DFT results

We ran r²SCAN on Rh6AuGa5 (Cmmm) and found that its N(E_F) including spin-orbit coupling is 0.22 per eV per atom. We ran r²SCAN on Pt2ZnAl (P4/mmm) and found that its N(E_F) including spin-orbit coupling is 0.22 per eV per atom and its E_coh with spin-orbit coupling is 4.67 eV per atom. When tetragonal Au5Al3 intermetallic (P4/mmm, tetragonal) is calculated with r²SCAN, the N(E_F) including spin-orbit coupling is 0.23 per eV per atom. We ran r²SCAN on rhombohedral Hf2NbMo3 intermetallic (R-3m, rhombohedral) and found that its N(E_F) including spin-orbit coupling is 0.53 per eV per atom. We ran r²SCAN on tetragonal sodium scandium iridium oxide (Na2ScIrO6) (I4/m, tetragonal) and found that its N(E_F) including spin-orbit coupling is 0.42 per eV per atom and its E_coh with spin-orbit coupling is 4.80 eV per atom. We ran r²SCAN on orthorhombic uranium manganese boride (UMnB4) (Pbam, orthorhombic) and found that its N(E_F) including spin-orbit coupling is 0.48 per eV per atom. We ran r2SCAN+rVV10 on tetragonal barium silver bismuth antimonide (BaAg2BiSb) (P4/nmm, tetragonal) and found that its N(E_F) including spin-orbit coupling is 0.32 per eV per atom. We ran r²SCAN on Pd2Au3Bi4 (C2/m) and found that its N(E_F) including spin-orbit coupling is 0.42 per eV per atom.